Simulation summary

substitutional N_O in the a-SiO2-based stack between W(110) electrodes, O excess 1.8 nm⁻², interface #1, 9.2 Å from the electrode's outermost atomic layer, in amorphous SiO2, CN = 2 (Si), 8.8×10¹³/cm² / DFT-r2SCAN (remark: one site in one model) / charge state at the electrode's Fermi level: -1 e / number of Bader electrons that the electrode gains from the defect: -0.38 / Bader charge of the N atom: -2.32 e / length of the N atom's shortest bond, to Si: 1.62 Å
the gas-phase ion-pair formation e⁻ + InH2Et → InHEt⁺ + H⁻ + e⁻ / B2GP-PLYP-D3(BJ)//ωB97X-D3(BJ) (remark: not checked against measurements) / thermochemical threshold energy at 0 K: 8.49 eV
clean Mo(110), Hf atom (bonded to 4 N, and to Mo of the surface) of intact adsorbed Hf(NMe2)4, coverage = 0.89/nm2 / r2SCAN on r2SCAN+rVV10 geometries / Bader charge of Hf (ground state): 2.12 e / Bader charge of Hf (with the core hole, counting its charge): 1.81 e / adsorbate's gain of Bader electrons with the core hole (which overstates the charge transfer): 1.08
CH3* on mixed Ru/Si-terminated RuSi(110) (CsCl structure) / optB88-vdW//rev-vdW-DF2 (remark: the same calculation in rev-vdW-DF2 missed its lab check) / adsorption energy (negative if bound): -1.80 eV / formation energy (against CH4(g) and H2(g)): 0.61 eV
gaseous ZrBr / ωB97M(2)//PBE0-D3(BJ) (remark: spin-orbit coupling is treated only roughly; a ground state's spin is unsure) / energy of the broken-symmetry doublet relative to the quartet: 10.0 kJ/mol
hole-induced peroxide defect (self-trapped holes, net charge +2) in amorphous In-Ga-Zn oxide of atomic ratio In:Ga:Zn = 1:3:6, in a few-Å radius around an O site at the VB edge, original nearest neighbors Zn 1.83 Å, Zn 1.84 Å, Zn 1.89 Å / DD-PBE0 (remark: a learned potential made the glass; not checked against measurements, and a related check on crystals missed; one site in one model) / transition level below conduction band (+2/0): 2.73 eV / transition level above valence band (+2/0): 1.07 eV
gas-phase dissociative ionization e⁻ + SiMe3(OAc) → SiMe3 + OAc⁺ (rearranged) + 2 e⁻ / ωB97M-V//ωB97X-D3(BJ) (remark: not checked against measurements) / thermochemical threshold energy at 0 K: 13.02 eV
amorphous InGaZnO4 quenched at 3 K/ps, O atom (bonded to 2 In and 1 Ga; 3.21 Å from the defect) at an O vacancy (charge 0; the missing O was bonded to 1 In and 2 Ga; nearest metals Ga at 1.5 Å, Ga at 1.7 Å, In at 2.4 Å, In at 3.2 Å and Ga at 3.6 Å) / DFT-r2SCAN (remark: not checked against measurements; a learned potential made the glass; with the core hole its sign may differ) / initial-state O 1s binding-energy shift (relative to its element's mean in the defect-free film): -0.14 eV / initial-state O 1s binding-energy shift (relative to the same atom without the defect): 0.05 eV
AlN(0001) with three NH2 and one NH3 per four surface Al atoms, reaction N-H* + Mo(MeCp)(CO)2(NO) → N-Mo(CO)2(NO)* + MeCpH (Mo(MeCp)(CO)2(NO) = dicarbonyl(methylcyclopentadienyl)(nitrosyl)molybdenum), lateral cell area: 1.00 nm² / r2SCAN+rVV10 (remark: the polar slab has an unscreened field) / length of the new Mo-N bond in the product: 2.27 Å
gas-phase dissociation HfI(NMe2)2 → HfI(NMe2) + NMe2 / ωB97M-V//ωB97X-D3(BJ) (remark: not checked against measurements) / bond dissociation energy at 0 K: 3.90 eV
O-site N dopant in amorphous InGaZnO (In/Ga/Zn = 1/1/2), on a threefold-coordinated O site with Zn (1.92, 1.95 Å) and In (2.11 Å) neighbors in the pristine host / DFT-HSE06 (remark: a learned potential made the glass; not checked against measurements, and a related check on crystals missed; one site in one model) / reaction energy of filling the O vacancy (negative if favourable) (from ½N2, charge 0 when empty and -1 when filled, Fermi level at the conduction band minimum): 0.83 eV / reaction energy of filling the O vacancy (negative if favourable) (from ½N2, charge +2 when empty and -1 when filled, Fermi level at the conduction band minimum): 0.55 eV
gallium(III) arsenide, interstitial aluminum atom, N_defect = 1e20 cm^-3, charge state +1, free-carrier scattering omitted / r2SCAN + T-matrix and Boltzmann transport (remark: this method missed its lab check on dopants that give free carriers; the defect's scattering is probably a little low) / lattice thermal conductivity at 300 K (free paths limited by boundaries to 20 nm): 5.13 W/(m K) / lattice thermal conductivity at 300 K (free paths limited by boundaries to 100 nm): 9.21 W/(m K) / lattice thermal conductivity at 300 K (free paths limited by boundaries to 1000 nm): 15.2 W/(m K)
a-InGaZnO (In:Ga:Zn = 4:2:3), O atom (bonded to 1 In, 1 Ga and 1 Zn; 2.62 Å from the defect) at an O vacancy (charge +2; the missing O was bonded to 3 In; nearest metals In at 2.3 Å, In at 2.4 Å, In at 2.7 Å, Ga at 3.0 Å and Zn at 3.1 Å) / DFT-r2SCAN (remark: such values missed their lab check; a learned potential made the glass; includes a lasting rearrangement of the glass) / quadrupole coupling C_Q of ¹⁷O: 5.72 MHz / field-gradient asymmetry η: 0.84
wurtzite Al0.75Sc0.25N doped with Ti (12.5% of cation sites), charge-compensated by cation vacancies (4.17% of cation sites), unstressed, disorder represented by a single Al28Sc12Ti6N48 quasirandom cell / r2SCAN+rVV10 / volume per cation site: 22.51 Å³ / c/a ratio: 1.448 / mean internal parameter u: 0.4191
Rh(111) with adsorbed RhH(CO)4 / rev-vdW-DF2 (remark: a bond is so stretched that an adsorbate may be little more than its pieces; some starts fell apart, so it may be short-lived) / zero-point energy change on adsorption: -0.05 eV / net Bader charge on the adsorbate: -0.54 e / work function change on adsorption (one adsorbate per 1.01 nm²): 0.48 eV / highest harmonic wavenumber of the adsorbate: 2039 cm-1
4H-carborundum (space group P6_3mc, No. 186), complex formed by a carbon-on-silicon antisite defect and an oxygen substitutional on carbon, 4H polytype, charge +2, on the Si site with 4 C at 1.88 to 1.89 Å and the C site with 4 Si at 1.88 to 1.90 Å, atom: C with 3 C at 1.52 to 1.53 Å, part of the defect / HSE06 ΔSCF on r2SCAN geometries (remark: such values missed their lab check) / core-level C 1s binding-energy shift (relative to the mean over C's sites in the perfect crystal): 4.32 eV
(2×1) Si(100) with H on every dimer atom, one each, etch step (*Si)2(*SiH)SiF + HCl(g) → (*Si)2SiClF + *SiH2 (HCl breaking the Si-Si dimer bond), lateral cell area of 1.18 nm² / r2SCAN+rVV10 / length of the new Si-Cl bond in the product: 2.06 Å / length of the new Si-H bond in the product: 1.48 Å
Al(dmap)(CH3) adsorbed on Ni(111), dmap: 1-dimethylamino-2-propoxide / rev-vdW-DF2 (remark: this method missed its lab check) / formation energy (against Al(s), CH4(g), H2O(g), NH3(g) and H2(g)): 1.83 eV
Si dangling bond back-bonded to three N atoms near the interface of Si3N4 on the polar faces of GaN, 5.1 Å into the amorphous Si3N4 from interface 2, the N face, (000-1), of GaN against Si3N4, total charge 0, reaction: Si-H → bare Si + H on a nearby anion / RPBE + transition-state theory with a kT/h prefactor (remark: one path at one site in one model; not checked against measurements) / log10 of the zero-point-corrected forward rate per second (at 125 °C): -9.5 / log10 of the zero-point-corrected forward rate per second (at 400 °C): -0.1 / log10 of the zero-point-corrected reverse rate per second (at 125 °C): 7.1 / log10 of the zero-point-corrected reverse rate per second (at 400 °C): 9.7
HfO2 in the antipolar orthorhombic phase, space group Pbca (No. 61), polar-phase (001) in-plane lattice, ε_∥ = +2%, this phase in its lowest-energy epitaxial orientation / DFT-r2SCAN (remark: not checked against measurements) / shortest edge of the pseudocubic cell: 4.931 Å / middle edge of the pseudocubic cell: 5.130 Å / longest edge of the pseudocubic cell: 5.352 Å
α-cristobalite SiO2(101) with 4.9 single silanols per nm², C atom (in C4H13HfN2O; bonded to 3 H and N; C-N 1.45 Å) of the adsorbed product of the step O-Hf(C5H5)(NMe2)2* + H2O → O-Hf(NMe2)2(OH)* + CpH (earlier: HfCp(NMe2)3 binds at O-H and loses NMe2 as HNMe2), coverage 0.61 per nm² / PBEsol ΔSCF on r2SCAN+rVV10 geometries (remark: its lab check passed, but had no case like this; the product may have lower forms) / core-level C 1s binding energy (from the vacuum level of the adsorbate-free surface, calibrated to one measured line): 291.51 eV
the gas-phase dissociative electron attachment e⁻ + SiOClBr → SiClBr + O⁻ / CCSD(T)//ωB97X-D3(BJ) (remark: not checked against measurements) / thermochemical threshold energy at 0 K: 4.07 eV
gallium(III) nitride, complex formed by a boron substitutional on gallium and a zinc substitutional on gallium, charge -1, C1 symmetry, local vibrational mode: the 3rd highest of 8 / DFT-r2SCAN (remark: may lie within the host's longitudinal optical band) / harmonic wavenumber: 751 cm-1 / harmonic wavenumber (¹⁰B in place of ¹¹B at the defect's B): 762 cm-1
lithium–gold neutral-atom pair in isolation, lowest-lying state found, classical elastic scattering, repulsive part of the interaction, vs. relative kinetic energy / scalar-relativistic Hartree-Fock (remark: not checked against measurements) / momentum-transfer cross section (at 100 eV): 2.24 Å² / momentum-transfer cross section (at 300 eV): 1.20 Å² / momentum-transfer cross section (at 1000 eV): 0.543 Å² / momentum-transfer cross section (at 3000 eV): 0.230 Å²
boron- and gadolinium-codoped wurtzite AlN, with 16.7% and 16.7% of cation sites occupied, respectively, unstressed, disorder represented by a single Al32B8Gd8N48 quasirandom cell / r2SCAN+rVV10 (remark: the same calculation in HSE06 missed its lab check; 4f levels left out) / calculated band gap (counting any defect levels): 2.6 eV
bare Si0.5Ge0.5(100) in the p(2×2) buckled-dimer reconstruction, reaction PH2(tBu) → PH(tBu)* + H* (PH2(tBu) = (tert-butyl)phosphine), A = 1.22 nm², P = 10 Pa / transition-state theory on r2SCAN+rVV10 (remark: this method missed its lab check on sticking probabilities; a lower path may exist; one random arrangement of the alloy; the product can fall back, so it assumes a further step that takes 1 s) / log10 of the net rate per site in s⁻¹, ignoring competing reactions (150 °C): 2.8 / log10 of the net rate per site in s⁻¹, ignoring competing reactions (250 °C): 2.3 / log10 of the net rate per site in s⁻¹, ignoring competing reactions (350 °C): 1.8 / log10 of the net rate per site in s⁻¹, ignoring competing reactions (450 °C): 0.2
aqueous conversion of [Si(C3H2O4)(OH)3]⁻ (trigonal bipyramidal, singlet, ligand bound by 2 carboxyl O) to [Si(C3H2O4)(OH)3]⁻ (tetrahedral, singlet, ligand bound by 1 carboxyl O), ligand, in any protonation state: malonate / r2SCAN-D4/SMD//B3LYP-D4 with no outer waters (remark: not checked against measurements) / standard Gibbs energy change at 25 °C: 0.9 kJ/mol
additional Al atom dissolved in a-SiC:H (42% H), q = 0, ensemble mean over amorphous models, lowest-energy site in each / DFT-r2SCAN (remark: this method missed its lab check; the glass is a bond-switching model) / distance from Al to its nearest atom: 1.83 Å
an isolated pair of neutral Rh and Hg atoms, lowest electronic state found, the interaction energy over the bare nuclei's repulsion / scalar-relativistic r2SCAN (remark: not checked against measurements) / screening function (0.9 Å apart): 0.00789 / screening function (1 Å apart): 0.00550 / screening function (1.1 Å apart): 0.00390 / screening function (1.2 Å apart): 0.00277 / screening function (1.3 Å apart): 0.00196 / screening function (1.4 Å apart): 0.00138
the gas-phase reaction Sn(NMe2)(OH)3 → Sn(OH)3 + NMe2 / a collision-limit estimate on PBE0-D3(BJ) (remark: not checked against measurements) / log10 of an upper bound on the high-pressure rate constant in s⁻¹ (200 °C): -5.8 / log10 of an upper bound on the high-pressure rate constant in s⁻¹ (300 °C): -1.4 / log10 of an upper bound on the high-pressure rate constant in s⁻¹ (400 °C): 1.6
bare RuAl(110), Br atom (bonded to H, and to Ru of the surface) of intact adsorbed HBr, coverage 1.00 per nm² / r2SCAN on r2SCAN+rVV10 geometries (remark: at best metastable, as a reacted form is lower) / Bader charge of Br (ground state): -0.11 e / Bader charge of Br (with the core hole, counting its charge): 0.22 e / adsorbate's gain of Bader electrons with the core hole (which overstates the charge transfer): 0.66
clean TiN(100) surface, bis(ethylbenzene)molybdenum adsorbed on a full inhibitor layer of trimethoxy(propyl)silane (bound by Si(nPr)(OMe)3 → SiC5H13O2* + CH3O*; 1.7 per nm²), less one molecule per cell,, lateral cell area: 1.78 nm² / r2SCAN+rVV10 (remark: its electronic state is in doubt) / shortest distance from the molecule's H to the surface's Ti: 3.10 Å / height of the precursor's Mo above the undisturbed layer's top heavy atom: 1.1 Å / net Bader charge of the adsorbed molecule: -0.01 e